Computed values

Within DFT-PBEsol, MoTa4NbC6 (P3m1) is found to have a c33 of 570.4 GPa, a c44 of 270.8 GPa, a Poisson's ratio ν_H in the Hill approximation of 0.235, a polycrystalline longitudinal elastic wave velocity v_l of 7.105 km s⁻¹, a v_t (polycrystal) of 4.179 km s⁻¹ and a θ_D^el of 623.5 K.
Within optPBE-vdW, Au2HgGeS2Te2 (C2) is found to have a ΔE_f of -0.13 eV/atom.